Computed values

1. Hf3Sn2S8 (C2/m): r2SCAN V/N 24.9 Å³ per atom